We ran HSE06 on AlZnTi$_{6}$ in #200 and found that its cell volume per atom is 16.3 Å^3/atom.
When rhombohedral AlBiO$_{3}$ is calculated with vdW-DF3-opt2, the cell volume per atom is 11.2 Å^3/atom.
We ran r2SCAN on HfTiCu in P4/mmm and found that its cell volume per atom is 16.9 Å^3/atom.
When Ti4Ni4In2SbP in I-4 is calculated with PBEsol, the cell volume per atom is 16.0 Å^3/atom.